Computed values

| formula | system | functional | remark | ⁷⁵As hyperfine principal component A1 (ordered by increasing magnitude) [MHz] | ⁷⁵As A-tensor principal value (second largest in magnitude) [MHz] | ⁷⁵As A-tensor principal value A3 (ordered by increasing magnitude) [MHz] |
|---|---|---|---|---|---|---|
| ZB GaAs | Ga-B pair (Ga_As–B_Ga), charge -1, spin 1/2, about Cs symmetry, nucleus: As with 4 Ga at 2.45 to 2.51 Å, 3.95 Å from the atom with the most spin, mean of 2 alike | HSE06 hybrid DFT | the isotropic part lacks core polarization; in a test radical the isotropic part was over 25% off the all-electron value | 74.6 | 77.7 | 158 |